MgZnO2 (P-6m2), -2% biaxial strain in the (0001) plane by GGA-PBEsol → volume 11.0 Å³ per atom